K4CdAsP (space group R3m); HSE06@PBE; calculated band gap 1.31 eV
InGaN2 (space group P3m1); r²SCAN (remark: doubtful: it includes the strain energy of another functional's geometry); formation energy -0.28 eV/atom